Calculated properties

[HSE06] O dangling bond (backed by one Si) near the interface of SiO2 on Si0.75Ge0.25(001) strained to Si, 5.4 Å from interface 1 on the amorphous SiO2 side (remark: one site in one model; shallow levels aren't counted): equilibrium defect charge state across the full band gap of Si0.75Ge0.25 = -1 e
[HSE06] Si dangling bond (backed by two Ge and one Si) with added H near the interface of HfO2/SiO2 on Si0.75Ge0.25(001) strained to Si, d = 0.6 Å from interface 4 into Si0.75Ge0.25, lower Si0.75Ge0.25(001)/SiO2 interface (remark: one site in one model; shallow levels aren't counted; a lower structure may be missing): equilibrium defect charge state across the full band gap of Si0.75Ge0.25 = 0.00 e